DFT results

InGaZnO4 in a low-density amorphous state at 5.24 g/cm³, Zn atom (neighbours O at 1.90 and 2.03 Å; H at 1.57 and 1.91 Å; nearest metal Ga at 3.01 Å; 1.57 Å from the defect) at an O vacancy holding two H (charge 0; as two H on metals; the missing O was bonded to 1 In, 1 Ga and 1 Zn; nearest metals Ga at 1.7 Å, Zn at 1.8 Å, In at 2.7 Å, Zn at 2.8 Å and In at 3.5 Å) by r2SCAN (remark: not checked against measurements; a learned potential made the glass; with the core hole its sign may differ) => initial-state Zn 1s binding-energy shift (relative to its element's mean in the defect-free film) 0.65 eV, initial-state Zn 1s binding-energy shift (relative to the same atom without the defect) 0.89 eV
the gas-phase ion-pair formation e⁻ + TeO(OH) → Te(OH)⁺ + O⁻ + e⁻ by CCSD(T)//ωB97X-D3(BJ) (remark: not checked against measurements) => thermochemical threshold energy at 0 K 11.03 eV
Al2O3 (amorphous, 7.2 surface F per nm²), surface O atom (bonded to 3 Al; 2.4 Å below the adsorbate-free surface's top heavy atom) beside reacted AlMe3 (split into C2H6Al (on F) and CH3 (on Al)), 0.90 nm⁻² coverage by r2SCAN+rVV10 (remark: one small patch, and a learned potential made the glass; the surface is metastable, as it has a lower form; other products may be lower) => shortest bond length O-Al 1.74 Å, longest bond length O-Al 2.00 Å
SiMe2Cl2 adsorbed on hydroxylated anatase TiO2(001), with 4.7 terminal OH per nm², undissociated, 0.78 molecules/nm² by r2SCAN+rVV10 (remark: the real surface's reconstruction is left out) => shortest bond from adsorbate Cl to surface Ti 2.48 Å, shortest bond from adsorbate Si to surface O 1.68 Å, shortest hydrogen bond (O-H···Cl, from the surface's H to the acceptor) 2.25 Å, largest change in Si-Cl bond length on adsorption 0.306 Å, largest change in Si-C bond length on adsorption 0.013 Å
the reaction CH2CH(CH)O* + O* → CH2CH(C)O* + OH* on Mo(321) by rev-vdW-DF2 (remark: not checked against measurements) => reaction energy (each species adsorbed separately) 0.10 eV
amorphous SiO2 with 4.1 OH per nm², etch step (*O)3SiF + COF2(g) → (*O)2SiF2 + *OCOF (COF2 breaking the Si-O back bond), at the Si that starts bonded to F at 1.58, O at 1.60, O at 1.61 and O at 1.63 Å, whose 1.63 Å bond breaks, 1.45 nm² cell by HSE06-D3(BJ)//r2SCAN+rVV10 with a CCSD(T) cluster correction (remark: not checked against measurements; one patch of a glass that a learned potential made; one site of one small amorphous model; the reference surface relaxed to a lower form; the surface is metastable, as it has a lower form) => adsorption energy before reaction (negative if bound) -0.42 eV, reaction energy (from the separated reactants to the product) -1.70 eV
reaction Ir(C2H4)(Cp)* → Ir(C2H4)* + (Cp)* on IrAl(110) by non-spin-polarized r2SCAN+rVV10//rev-vdW-DF2 (remark: the same calculation in rev-vdW-DF2 missed its lab check; these minima needn't be the lowest) => forward barrier from the local minimum just before the transition state 0.815 eV, reverse barrier from the local minimum just after the transition state 0.100 eV
Cu (copper) (space group Fm-3m, cubic), Ti_Cu-B_i pair, 108-atom host supercell by RPBE on rescaled r2SCAN geometries (remark: not checked against measurements; the lone B has another site of nearly the same energy; only an order of magnitude, with no vibrational entropy) => log10 of the equilibrium pairing constant (the pairs' concentration over the product of the lone atoms', all per host atom, in dilute solution at 100 °C) 4.3, log10 of the equilibrium pairing constant (the pairs' concentration over the product of the lone atoms', all per host atom, in dilute solution at 400 °C) 2.9
aqueous [Ni(C5HF6O2)(H2O)4]⁺, octahedral, triplet, ligand bound by 2 carbonyl O; ligand, in any protonation state: hexafluoroacetylacetonate by ωB97M-V/SMD//B3LYP-D4 with 12 explicit outer waters => total intrinsic atomic orbital charge on the outer waters 0.35 e
monoclinic hafnium oxide (space group P21/c, monoclinic), Re-for-Hf substitution (ReHf), lowest-energy configuration for each charge state by DD-r2SCAN (remark: the supercell may bias an open shell's anisotropy; not checked against measurements) => lowest principal value of the elastic dipole (positive if it expands the crystal) (charge -1, Fermi level at the valence band top) -4.3 eV, middle principal value of the elastic dipole (positive if it expands the crystal) (charge -1, Fermi level at the valence band top) 3.1 eV, highest principal value of the elastic dipole (positive if it expands the crystal) (charge -1, Fermi level at the valence band top) 6.9 eV
gas-phase dissociative ionization e⁻ + PH2(tBu) → PH2 + tBu⁺ + 2 e⁻ by PBE0-D3(BJ)//ωB97X-D3(BJ) (remark: not checked against measurements) => thermochemical threshold energy at 0 K 9.35 eV
AlZr (space group Cmcm, orthorhombic), 0.2 at.% Al-rich by RPBE + transition-state theory with r2SCAN vibrations (remark: the same calculation in r2SCAN missed its lab check on diffusion in compounds; a lower path may exist) => Arrhenius activation energy at 300 °C of the net-transport (not tracer) diffusivity of Al (along a) 2.34 eV, log10 of the net-transport (not tracer) diffusivity of Al in cm²/s at 100 °C (along a) -34.0, log10 of the net-transport (not tracer) diffusivity of Al in cm²/s at 300 °C (along a) -23.0, log10 of the net-transport (not tracer) diffusivity of Al in cm²/s at 400 °C (along a) -19.9
β-nickel monoaluminide, Au-for-Ni substitution (AuNi) by PBEsol (remark: not checked against measurements) => isotropic principal value of the elastic dipole (positive if it expands the crystal) 9.2 eV
ZnF2(110) plus one ZnF2 unit, 1.65 nm² slab cell by HSE06-D3(BJ)//r2SCAN+rVV10 => highest occupied level of the slab (relative to vacuum) -9.48 eV, lowest unoccupied level of the slab (relative to vacuum) -3.92 eV
CoSi2 (cobalt disilicide) (space group Fm-3m, cubic), 1/2[1-10](110) slip, cut between adjacent atomic planes with a spacing of 1.88 Å by RPBE on r2SCAN geometries (remark: not checked against measurements) => unstable stacking fault energy (relaxed only along the normal) 1547 mJ/m²
the gas-phase dissociative ionization e⁻ + ZrCl3(OEt) → ZrCl2(OEt)⁺ + Cl + 2 e⁻ by PBE0-D3(BJ)//ωB97X-D3(BJ) (remark: not checked against measurements) => thermochemical threshold energy at 0 K 11.99 eV
zinc-blende SiGe (space group F-43m), Cu on Si's site, an ordered alloy, charge -2, spin 1/2, about Cs symmetry, nucleus: Si with 4 Ge at 2.41 Å, 5.88 Å from the atom with the most spin, mean of 2 alike by r2SCAN on HSE06 geometries (remark: the isotropic part lacks core polarization) => isotropic ²⁹Si hyperfine coupling a -31.2 MHz, axial ²⁹Si hyperfine coupling b (A∥ = a + 2b) -4.42 MHz
w-AlN:In with In at 16.7% of cation sites, zero external stress, single Al40In8N48 SQS cell, lowest-lying free (unconstrained) switching path found, 48-f.u. cell by LDA (remark: not checked against measurements) => switching barrier 95.0 meV per formula unit
vacancy-compensated Cd-doped Hf0.5Zr0.5O2 (monoclinic, P21/c) with 3.12% Cd on cation sites and 1.56% vacancies on O sites, relaxed lattice parameters and positions (zero stress), one Zr16Hf15CdO63 SQS, no configurational averaging by r2SCAN+rVV10 => mean static permittivity (at fixed strain) 18.3, lowest principal static permittivity (at fixed strain) 15.2, middle principal static permittivity (at fixed strain) 19.3, highest principal static permittivity (at fixed strain) 20.5
BBB adsorbate on NbSi2(10-12), Si-terminated by RPBE//rev-vdW-DF2 (remark: the same calculation in rev-vdW-DF2 missed its lab check; the surface itself rearranges) => formation energy (against BH3(g) and H2(g)) -2.05 eV
bare Ru(0001), reaction Ru(cymene)(chd) → C16H21Ru* + H* (by C-H scission; Ru(cymene)(chd) = (1,3-cyclohexadiene)(p-cymene)ruthenium) at a full inhibitor layer of bis(dimethylamino)dimethylsilane (bound by SiMe2(NMe2)2 → SiC6H17N2* + ½ H2; 1.9 per nm²), less one molecule per cell,, 1.57 nm² cell by optB88-vdW//r2SCAN+rVV10 (remark: not checked against measurements; a spectator ligand has slipped on or left its metal) => reaction energy (from the separated reactants to the adsorbed products) -1.74 eV
amorphous Si3N4 film surface with NH2 and NH site densities of 4.3 and 4.3 nm⁻², respectively, reaction [C4H10N]H* + Ru(EtCp)2 → [C4H10N]Ru(EtCp)* + EtCpH (Ru(EtCp)2 = bis(ethylcyclopentadienyl)ruthenium) at a full inhibitor layer of butylamine (bound by BuNH2 → C4H11N*; 1.7 per nm²), less one molecule per cell,, A = 1.16 nm², P = 10 Pa by transition-state theory on optB88-vdW//r2SCAN+rVV10 (remark: not checked against measurements; from a constrained structure, not a true saddle; its edge-sharing tetrahedra may be unusually reactive; one patch of a glass that a learned potential made; the slab has a lower form; with estimated vibrations) => log10 of the rate constant of the reaction from the adsorbed state in s⁻¹ (250 °C) -32.8
adsorbed HCOO on the (111) surface of platinum, slab cell with a surface area of 1.29 nm² by rev-vdW-DF2 => work function (4.7 per nm²) 4.47 eV, mean Bader charge per adsorbate (4.7 per nm²) -0.43 e, work function (6.2 per nm²) 4.16 eV, mean Bader charge per adsorbate (6.2 per nm²) -0.43 e, work function (7.0 per nm²) 4.03 eV, mean Bader charge per adsorbate (7.0 per nm²) -0.43 e
hydrogenated amorphous silicon carbide (SiC:H) with 42% H (modelled as Si40C44H60), reaction Si-H + H2 → Si-H + H2 of one molecule with one Si-H bond, at one 1.5 Å bond picked as typical, with the attacked Si bonded to 1 H and 3 C, and the leaving H to 1 Si by transition-state theory on r2SCAN+rVV10 (remark: not checked against measurements; the glass is a bond-switching model; other bonds change too; may be several orders of magnitude too high; no tunnelling or back reaction) => log10 of the rate constant in s⁻¹ (once the molecule is beside the bond, 25 °C) -22.7, log10 of the rate per bond in s⁻¹ (in equilibrium with the gas at 1 bar, 25 °C) -37.2